Calculated properties

At the PBE+D3(BJ) level, neutral V_Se (site 1 of 5) in trigonal Pt3TeSe5 in P3m1, No. 156 (relative to the pure elements, supercell of 36 atoms) shows a defect formation energy of 2.0 eV.

At the PBE level, neutral Li_i in tetragonal ordered Si0.5Ge0.25Sn0.25 in P-4m2, No. 115 (relative to the pure elements, supercell of 32 atoms) (remark: doubtful: it includes the strain energy of another functional's geometry) shows a defect formation energy of 0.4 eV.

At the PBE level, a neutral Si interstitial in GeSiC2 in P3m1 (36-atom cell, from the pure elements) (remark: doubtful: it includes the strain energy of another functional's geometry) shows a defect formation energy of 10.2 eV.

According to r2SCAN, neutral Se_Pb (next to 5 S and 1 Se) in triclinic Pb3S2Se in P-1, No. 2 (relative to the pure elements, supercell of 36 atoms) has a defect formation energy of 2.9 eV.